DFT results

* NbTeS [P2/m]: HSEsol (remark: doubtful: it includes the strain energy of another functional's geometry) mixing enthalpy with respect to P-3m1 NbTe2 and P-3m1 NbS2 -11.12 meV per atom